Within r2SCAN meta-GGA, an O atom (bonded to 2 In and 2 Zn; 2.43 Å from the defect) at an O vacancy holding one H (charge -1; as H on metal; the missing O was bonded to 3 In and 1 Zn; nearest metals In at 2.0 Å, In at 2.0 Å, Zn at 2.3 Å, In at 2.7 Å and Zn at 3.2 Å) in a-InGaZnO (In:Ga:Zn = 4:2:3) (remark: such values missed their lab check; a learned potential made the glass; it may ionize in a larger cell; metals trap two of the electrons, and in HSE06 such forms are almost never as stable as charge +1) is found to have a NQCC C_Q for ¹⁷O of 3.69 MHz and a η (EFG) of 0.63.
Within harmonic transition-state theory on optB88-vdW//rev-vdW-DF2, the reaction SiH3CH3* → SiH2CH3* + H* on Co/Si-terminated CoSi(100) precovered with 3.2 Me-amd per nm² (1.56 nm² cell, Me-amd: N,N'-dimethylacetamidinate) (remark: the same calculation in rev-vdW-DF2 missed its lab check on clean surfaces' barriers; it may split as it lands; the layer has a lower arrangement that the search missed) is found to have a base-10 logarithm of the forward reaction rate constant in s⁻¹ at 200 °C of 5.2, a base-10 logarithm of the forward reaction rate constant in s⁻¹ at 300 °C of 6.5 and a base-10 logarithm of the forward reaction rate constant in s⁻¹ at 400 °C of 7.5.
A nearest-neighbor Li_i–C_O pair in α-quartz silica (charge -1, atom: C with 3 Si at 1.75 to 1.77 Å, part of the defect) was studied in r2SCAN meta-GGA, where its QTAIM atomic charge of C in the ground state equals -2.73 e.
An O atom (bonded to 3 Hf at 2.02 to 2.13 Å; 1.8 Å from the defect's centre; 3.3 Å into the amorphous HfO2 from the interface) at an O vacancy (charge +2; 4.2 Å into the amorphous HfO2 from the interface) in a stack of monolayer MoS2 capped with amorphous HfO2 was studied in HSE06 ΔSCF on HSE06+D3(BJ) geometries (remark: atoms' shifts narrowly missed their lab check; one small model of the interface), where its EB(O 1s, with defect) − EB(O 1s, same atom without defect) equals 1.15 eV.
A nearest-neighbor V_Al–Hf_Al pair in corundum (alumina) (charge +1, spin 3/2, about C1 symmetry, nucleus: O with 4 Al at 1.88 to 2.05 Å, 5.12 Å from the atom with the most spin) was studied in r2SCAN on HSE06 geometries (remark: the ground state is unsure; in a test radical the isotropic part was over 25% off the all-electron value), where its Fermi contact hyperfine coupling a_iso of ¹⁷O equals -13.1 MHz and its anisotropic part b of the ¹⁷O hyperfine interaction (A∥ = a_iso + 2b) equals -11.9 MHz.
An O atom (bonded to 1 In, 2 Ga and 1 Zn; 3.37 Å from the defect) at an O vacancy (charge +2; the missing O was bonded to 2 Ga and 1 Zn; nearest metals Ga at 2.0 Å, Ga at 2.3 Å, Ga at 2.6 Å, Zn at 2.7 Å and In at 3.4 Å) in a-InGaZnO (In:Ga:Zn = 1:4:1) was studied in r2SCAN meta-GGA (remark: not checked against measurements; a learned potential made the glass; includes a lasting rearrangement of the glass; without the cell's charged background, about 0.2 eV higher per unit of positive charge; with the core hole its sign may differ), where its O 1s binding energy shift in the initial-state approximation, relative to the O mean in the pristine film equals 0.29 eV and its initial-state chemical shift of the O 1s XPS binding energy from the same atom's defect-free value equals 0.19 eV.
the homogeneous gas reaction in which IrCl(CO)3 oxidatively adds SiH2Cl2 to afford IrH(SiHCl2)Cl(CO)3 was studied in PBE0-D3(BJ)//ωB97X-D3(BJ) (remark: the same calculation in ωB97M-V missed its lab check on activation energies), where its enthalpy of activation at 298 K (singlet pathway, from separated reactants) equals 8.2 kJ/mol.
A nearest-neighbor H_i–Sc_Ga pair in wurtzite gallium nitride (in its lowest form at each charge) was studied in HSE06 hybrid DFT (remark: not checked against measurements), where its Fermi level above EV at which the stable charge state changes between +1 and -1, for a hydrostatic volume change of -1.5% equals 2.767 eV, its Fermi level above EV at which the stable charge state changes between +1 and -1, for a hydrostatic volume change of +1.5% equals 2.755 eV, its (+1/-1) charge transition level above the VBM at -2% biaxial strain in the (001) plane equals 2.681 eV, its (+1/-1) charge transition level above the VBM at +2% biaxial strain in the (001) plane equals 2.691 eV, its (+1/-1) charge transition level above the VBM at -1% strain under uniaxial stress along [100], most favorable defect orientation equals 2.713 eV and its (+1/-1) charge transition level above the VBM at +1% strain under uniaxial stress along [100], most favorable defect orientation equals 2.744 eV.